Simulation summary

Ir₃Rh₃Pt₂Al₈ (Fmm2), ordered Fmm2 structure with 43% unlike-atom pairs by PET-MAD-S 1.6 (machine-learned potential) (remark: doubtful: it relaxed to a cell whose proportions differ from the given one's by over 8%) -> formation enthalpy -1.07 eV per atom